Al2O3 (amorphous), reaction Al-O + H2O → Al-OH + H-O of one molecule with one Al-O bond, at the transition state for one representative 1.78 Å Al–O bond, attacked Al coordinated by 5 O, leaving O by 3 Al at 129° and 136° to that bond / r2SCAN+rVV10 (remark: a learned potential made the glass; other bonds change too; the attacked bond doesn't fully break; a higher saddle may lie on the way) / distance between the attacked Al and the leaving O 2.13 angstrom / interatomic distance from the attacked Al center to the O of the reacting molecule 2.08 angstrom / O(molecule)–H(transferred) distance 1.21 angstrom / d(O_leaving–H_transferred) 1.12 angstrom